Crystal & Symmetry & Functional & Remark & Result \\
\hline
BaYAg$_2$ & P4/mmm, No. 123 & GGA-PBEsol & - & elastic constant C$_{13}$ 31.14 GPa; elastic constant C$_{33}$ 76.84 GPa; elastic constant C$_{44}$ 18.52 GPa; Hill-averaged Poisson ratio 0.304; polycrystalline P-wave velocity 3.244 km/s; S-wave velocity of the polycrystalline material 1.723 km/s \\
Hf$_2$NbAg & P4/mmm, No. 123 & GGA-PBEsol & - & elastic constant C$_{13}$ 110.6 GPa; elastic constant C$_{33}$ 137.5 GPa; elastic constant C$_{44}$ 71.92 GPa; Hill-averaged Poisson ratio 0.391 \\
V$_5$RuFe$_4$ & P4/mmm, No. 123 & r²SCAN & doubtful & elastic constant C$_{13}$ 67.49 GPa; elastic constant C$_{33}$ 244.1 GPa; elastic constant C$_{44}$ 99.45 GPa; maximum spin magnetic moment on a single atom 2.417 μ_B; Hill-averaged Poisson ratio 0.202; polycrystalline P-wave velocity 5.890 km/s \\
In$_2$ZrF$_6$ & P$\bar{3}$m1, No. 164 & rVV10 & - & elastic constant C$_{13}$ 13.05 GPa; elastic constant C$_{33}$ 29.62 GPa; elastic constant C$_{44}$ 16.44 GPa; Hill-averaged Poisson ratio 0.325 \\
Co$_3$Cu$_5$ & R$\bar{3}$m, No. 166 & GGA-PBEsol & - & elastic constant C$_{13}$ 104.9 GPa; elastic constant C$_{33}$ 326.5 GPa; elastic constant C$_{44}$ 64.29 GPa; maximum spin magnetic moment on a single atom 1.639 μ_B; Hill-averaged Poisson ratio 0.320; polycrystalline P-wave velocity 5.572 km/s \\
Co$_2$PtNi$_3$ & R$\bar{3}$m, No. 166 & GGA-PBEsol & - & elastic constant C$_{13}$ 140.6 GPa; elastic constant C$_{33}$ 425.5 GPa; elastic constant C$_{44}$ 72.48 GPa; maximum spin magnetic moment on a single atom 1.844 μ_B; Hill-averaged Poisson ratio 0.318; polycrystalline P-wave velocity 5.593 km/s \\
Na3Sr3Sb2Bi & P-62m & GGA-PBEsol & - & elastic constant C$_{13}$ 18.31 GPa; elastic constant C$_{33}$ 64.88 GPa; elastic constant C$_{44}$ 25.43 GPa; Hill-averaged Poisson ratio 0.204; polycrystalline P-wave velocity 3.616 km/s; S-wave velocity of the polycrystalline material 2.205 km/s \\
MoNi2Zn & P4/mmm & GGA-PBEsol & - & elastic constant C$_{13}$ 169.0 GPa; elastic constant C$_{33}$ 270.2 GPa; elastic constant C$_{44}$ 142.6 GPa; Hill-averaged Poisson ratio 0.298; polycrystalline P-wave velocity 5.975 km/s; S-wave velocity of the polycrystalline material 3.205 km/s \\
Mn$_2$Bi$_3$ & R$\bar{3}$c, No. 167 & GGA-PBEsol & - & elastic constant C$_{13}$ 35.29 GPa; elastic constant C$_{33}$ 77.57 GPa; elastic constant C$_{44}$ 37.67 GPa; maximum spin magnetic moment on a single atom 3.163 μ_B; Hill-averaged Poisson ratio 0.279; polycrystalline P-wave velocity 2.771 km/s \\
CoPtNi$_3$ & R3m, No. 160 & GGA-PBEsol & - & elastic constant C$_{13}$ 132.8 GPa; elastic constant C$_{33}$ 416.4 GPa; elastic constant C$_{44}$ 88.63 GPa; maximum spin magnetic moment on a single atom 1.794 μ_B; Hill-averaged Poisson ratio 0.299; polycrystalline P-wave velocity 5.605 km/s \\
MnAg$_3$Se$_4$ & I$\bar{4}$2m, No. 121 & GGA-PBEsol & - & elastic constant C$_{13}$ 57.14 GPa; elastic constant C$_{33}$ 60.38 GPa; elastic constant C$_{44}$ 6.67 GPa; maximum spin magnetic moment on a single atom 2.375 μ_B; Hill-averaged Poisson ratio 0.449; polycrystalline P-wave velocity 3.379 km/s \\
B$_2$CS & I$\bar{4}$2d, No. 122 & GGA-PBEsol & - & elastic constant C$_{13}$ 108.1 GPa; elastic constant C$_{33}$ 478.5 GPa; elastic constant C$_{44}$ 249.2 GPa; Hill-averaged Poisson ratio 0.130; polycrystalline P-wave velocity 12.79 km/s; S-wave velocity of the polycrystalline material 8.340 km/s \\
Ag2WSe4 & I-42m & rVV10 & - & elastic constant C$_{13}$ 15.29 GPa; elastic constant C$_{33}$ 26.51 GPa; elastic constant C$_{44}$ 12.55 GPa; Hill-averaged Poisson ratio 0.272 \\
Sc$_2$NbZn & P4/mmm, No. 123 & GGA-PBEsol & - & elastic constant C$_{13}$ 79.51 GPa; elastic constant C$_{33}$ 128.8 GPa; elastic constant C$_{44}$ 64.55 GPa; Hill-averaged Poisson ratio 0.295; polycrystalline P-wave velocity 5.252 km/s; S-wave velocity of the polycrystalline material 2.832 km/s \\
TiMnGaC & P63mc & GGA-PBEsol & - & elastic constant C$_{13}$ 77.41 GPa; elastic constant C$_{33}$ 255.1 GPa; elastic constant C$_{44}$ 126.7 GPa; maximum spin magnetic moment on a single atom 0.800 μ_B; Hill-averaged Poisson ratio 0.209; polycrystalline P-wave velocity 6.549 km/s \\
FrLuSe$_2$ & R$\bar{3}$m, No. 166 & GGA-PBEsol & - & elastic constant C$_{13}$ 23.81 GPa; elastic constant C$_{33}$ 85.56 GPa; elastic constant C$_{44}$ 25.65 GPa; Hill-averaged Poisson ratio 0.245; polycrystalline P-wave velocity 3.117 km/s; S-wave velocity of the polycrystalline material 1.812 km/s \\
BaNiCu$_2$ & R3m, No. 160 & GGA-PBEsol & - & elastic constant C$_{13}$ 21.56 GPa; elastic constant C$_{33}$ 104.6 GPa; elastic constant C$_{44}$ 8.58 GPa; Hill-averaged Poisson ratio 0.330 \\
HgZn$_2$S$_3$ & P3m1, No. 156 & GGA-PBEsol & - & elastic constant C$_{13}$ 48.61 GPa; elastic constant C$_{33}$ 132.1 GPa; elastic constant C$_{44}$ 23.18 GPa; Hill-averaged Poisson ratio 0.337; polycrystalline P-wave velocity 4.325 km/s; S-wave velocity of the polycrystalline material 2.146 km/s \\
Mg$_3$Zn$_3$S$_4$Se$_2$ & P3m1, No. 156 & GGA-PBEsol & - & elastic constant C$_{13}$ 41.43 GPa; elastic constant C$_{33}$ 109.3 GPa; elastic constant C$_{44}$ 15.68 GPa; Hill-averaged Poisson ratio 0.348 \\
RbNaMg$_2$P$_2$ & P4mm, No. 99 & optB88-vdW & - & elastic constant C$_{13}$ 17.82 GPa; elastic constant C$_{33}$ 27.81 GPa; elastic constant C$_{44}$ 8.44 GPa; Hill-averaged Poisson ratio 0.267 \\
Ba$_2$SrAg & R3m, No. 160 & GGA-PBEsol & - & elastic constant C$_{13}$ 7.45 GPa; elastic constant C$_{33}$ 21.07 GPa; elastic constant C$_{44}$ 4.55 GPa; Hill-averaged Poisson ratio 0.349; polycrystalline P-wave velocity 2.025 km/s; S-wave velocity of the polycrystalline material 0.975 km/s \\
Ge$_2$Sb$_4$Se$_3$Te$_5$ & R3m, No. 160 & r2SCAN+rVV10 & - & elastic constant C$_{13}$ 21.10 GPa; elastic constant C$_{33}$ 37.44 GPa; elastic constant C$_{44}$ 23.37 GPa; Hill-averaged Poisson ratio 0.246 \\
Al$_3$As$_2$Sb & P6$_3$mc, No. 186 & GGA-PBEsol & - & elastic constant C$_{13}$ 32.36 GPa; elastic constant C$_{33}$ 134.1 GPa; elastic constant C$_{44}$ 27.23 GPa; Hill-averaged Poisson ratio 0.275; Vickers hardness (empirical model) 5.126 GPa; polycrystalline P-wave velocity 5.280 km/s \\
FeNi5 & P4/mmm & r²SCAN & - & elastic constant C$_{13}$ 163.6 GPa; elastic constant C$_{33}$ 304.7 GPa; elastic constant C$_{44}$ 134.4 GPa; maximum spin magnetic moment on a single atom 2.966 μ_B; Hill-averaged Poisson ratio 0.294; polycrystalline P-wave velocity 6.192 km/s \\